Calculated properties

| compound | space group | system | functional | remark | result |
|---|---|---|---|---|---|
| a 2-atom Sb cluster on bare AlN(10-10) | - | lowest form found, unreacted with the surface | rev-vdW-DF2 | the same calculation in r2SCAN+rVV10 missed its lab check | per-atom dissociation energy of the supported cluster into isolated adatoms 0.77 eV; detachment energy of one atom to an isolated adatom 1.54 eV; energy released per atom on forming the adsorbed cluster from free gas-phase atoms (positive if exothermic) 3.15 eV |
| bare Ir(111) | - | Co atom (bonded to 7 C, and to 2 Ir of the surface) of intact adsorbed CoCp(CO)2, coverage 0.98 per nm² | r2SCAN on r2SCAN+rVV10 geometries | partly dissociated, with a bond stretched by over 18%; at best metastable, as a reacted form is lower | Q_Bader of Co (ground state) 0.62 e; Co Bader charge (core-hole state, incl. hole charge) 0.47 e; screening electrons gained by the adsorbate with the core hole (Bader count, which overstates charge transfer) 1.04 |
| aqueous conversion of [Cd(HPO4)(H2O)5] (distorted octahedral, singlet, ligand bound by 1 phosphoryl O, protonated at phosphoryl O) to [Cd(HPO4)(H2O)6] (capped trigonal prismatic, singlet, ligand bound by 1 phosphoryl OH, protonated at coordinated phosphoryl O) | - | balanced by liquid water; ligand, in any protonation state: phosphate | PBE0-D3(BJ)/SMD//B3LYP-D4 with no outer waters | not checked against measurements | ΔG⦵ at 25 °C 17.8 kJ/mol |
| aluminum arsenide | - | Cl interstitial (Cl_i), at the lowest point of the migration energy curve | r²SCAN | not checked against measurements | V_rel (q = +1, EF = VBM) 22.9 Å^3; relaxation volume of the defect with charge +1, electron chemical potential at the CBM 19.8 Å^3 |
| the gas-phase dissociation ClCO⁺ → CCl⁺ + O | - | - | ωB97M-V//ωB97X-D3(BJ) | not checked against measurements | ΔE_diss(0 K) 7.73 eV |
| α-Ti | P63/mmc | P on Ti's site | r²SCAN | the same calculation in PBEsol missed its lab check | relaxation volume -9.9 Å^3; rate of change of formation energy with (001) in-plane biaxial tensile strain 85 meV/%; formation energy change per unit tensile strain under [100] uniaxial stress 27 meV/% |
| titanium monosilicide | Pnma, orthorhombic | F_i migration, along [010], the fastest diffusion direction | PBEsol + harmonic transition-state theory on rescaled r2SCAN geometries and vibrations | not checked against measurements; most of the impurity would be trapped at vacancies, so a measured diffusivity would be lower | log₁₀ D (D in m²/s) at 100 °C -17.7; log₁₀ D (D in m²/s) at 400 °C -12.7; log₁₀ D (D in m²/s) at 800 °C -10.3; diffusion Ea (local Arrhenius slope, 400 °C) 0.84 eV; log10 of the diffusion pre-exponential factor D0 (m²/s) at 400 °C -6.3 |
| SrHfO3 with the perovskite structure | - | (001) layer biaxially strained by -1%, P21/m space group, pseudocubic a axis no longer than b | LDA | the same calculation in r2SCAN+rVV10 missed its lab check; r2SCAN+rVV10 missed a lab check of how strain shifts anatase's soft mode | soft-mode frequency along the a axis 145 1/cm; soft-mode frequency along the b axis 135 1/cm; c-axis soft-mode frequency 174 1/cm; relative contribution of the soft mode to the lattice dielectric constant along a 0.11; ratio of the soft-mode dielectric strength to the ionic permittivity along b 0.21; c-axis soft-mode contribution normalized to the c-axis ionic dielectric constant 0.16 |
| TiN(001)/a-HfO2/a-SiO2/TiN(001) with 1.7 nm⁻² of excess O | - | Ti atom (bonded to 5 N at 2.00 to 2.14 Å and 1 H at 2.22 Å; bonded to the added H; in the electrode's outer plane against the amorphous HfO2) at H on O's site (2.1 Å into the amorphous HfO2 from the electrode's outer plane) in a stack | LAK ΔSCF on r2SCAN geometries | atoms' shifts narrowly missed their lab check; one small model of the interface | XPS binding energy of Ti 2p3/2 with respect to the Fermi level, calibrated to a single experimental line 455.06 eV; Ti 2p BE shift vs. the mean BE inside the defect-free electrode 0.05 eV |
| initially bare cubic TaN(100), after adsorbing 10.4 Cl per nm² | - | reaction Cl(g) → Cl(surface), 0.77 nm² cell | RPBE//r2SCAN+rVV10 | not checked against measurements; a rebuilt layer, which a real surface needn't reach; r2SCAN+rVV10's magnetism here may be an artefact; the slab may be too thin; the starting surface has a lower form | mean ΔE_rxn from zero up to this coverage -3.19 eV |
| gas-phase dissociative ionization e⁻ + SiBr(OMe)2 → SiBr(OMe) + OCH3⁺ (rearranged) + 2 e⁻ | - | - | r2SCAN-D4//ωB97X-D3(BJ) | not checked against measurements | 0 K thermochemical limit for the reaction 10.38 eV |
| bare RuAl(110) | - | I atom (bonded to 2 Ru and Al of the surface) of reacted SiH2I2 (split into SiH (on Ru), H (on Ru), I (on Ru) and I (on Al and Ru)), coverage 1.00 per nm² | r2SCAN on r2SCAN+rVV10 geometries | other products may be lower | Q_Bader of I (ground state) -0.33 e; I Bader charge (core-hole state, incl. hole charge) -0.01 e; screening electrons gained by the adsorbate with the core hole (Bader count, which overstates charge transfer) 0.78 |